DFT results

Within hybrid DFT (HSE06), the cadmium–cadmium complex (Cd_Ga–Cd_Ga) in wurtzite GaN in P6_3mc (charge +1, spin 3/2, about C1 symmetry, nucleus: Ga with 4 N at 1.90 to 1.96 Å, 4.09 Å from the atom with the most spin) is found to have a quadrupole coupling eQVzz/h of ⁶⁹Ga of 17.8 MHz, a field-gradient asymmetry η of 0.27, a net spin on the atom (in its Voronoi cell) of -0.003 electrons, a net s spin on the atom (in its PAW sphere) of -0.005 electrons, a net p spin on the atom (in its PAW sphere) of -0.006 electrons and a net d spin on the atom (in its PAW sphere) of 0.011 electrons. Mg on Ga's site next to N on O's site in beta-Ga2O3 in C2/m (charge +3, spin 1/2, on the O site with 3 Ga at a mean 1.91 Å and the Ga site with 6 O at a mean 2.00 Å, about C1 symmetry, nucleus: Ga with 3 O at 1.78 to 1.81 Å and 1 N at 2.17 Å, 2.17 Å from the atom with the most spin) was studied in r2SCAN on HSE06 geometries, where its quadrupole coupling eQVzz/h of ⁶⁹Ga equals 69.0 MHz and its net spin on the atom (in its Voronoi cell) equals 0.000 electrons.